First-principles data

r2SCAN on HSE06 geometries predicts that Tc on the Zn site in wurtzite zinc oxide (charge +2, spin 1/2, about Cs symmetry, nucleus: Zn with 4 O at 1.92 to 2.10 Å, 3.04 Å from the atom with the most spin, mean of 2 alike) (remark: the ground state is unsure; the isotropic part lacks core polarization) has a ⁶⁷Zn isotropic hyperfine interaction A_iso of 4.45 MHz and a b(⁶⁷Zn) (hyperfine convention A∥ = a + 2b) of 0.25 MHz.